Simulation summary

When Na substituting for Rh in NbRh (P4/mmm) (1 in 16) is calculated with HSE06 (remark: doubtful), the substitution energy E_sub is 3.65 eV.
We ran HSEsol on the (100) face of LaAuO3 (P2_1/m) (3.8 Å film) and found that its conduction band minimum below the vacuum level is 1.81 eV.